{"formula": "α-cristobalite SiO2(101) with a single-silanol density of 4.9 nm⁻²", "case": "band of the bend of CH bonded to two C and Hf (mixed with the C-C stretch of CH bonded to two C and Hf; O-C stretch of CH3 bonded to O; the 2nd highest in wavenumber of 5 such; 6 modes per cell) at the reacting site after the step O-H* + Hf(MeCp)2Me(OMe) → O-Hf(MeCp)2(OMe)* + CH4, slab model with a cell area of 1.6 nm²", "xc": "r2SCAN+rVV10", "remark": "such values missed their lab check in r2SCAN+rVV10; the product may have lower forms", "harmonic wavenumber of the band's lowest mode [cm-1]": 1057, "harmonic wavenumber of the band's highest mode [cm-1]": 1098, "harmonic wavenumber (as seen by a field normal to the surface) [cm-1]": 1062, "harmonic wavenumber (as seen by a field parallel to the surface) [cm-1]": 1068}
{"formula": "Si(100)-(2×1), with one H on each dimer atom", "case": "band of the bend of SiH bonded to three Si (6 modes per cell) at the reacting site after the step Si-H* + SiCl4 → Si-SiCl3* + HCl, 1.2 nm² cell", "xc": "r2SCAN+rVV10", "remark": "the product may have lower forms", "harmonic wavenumber of the band's lowest mode [cm-1]": 604, "harmonic wavenumber of the band's highest mode [cm-1]": 640}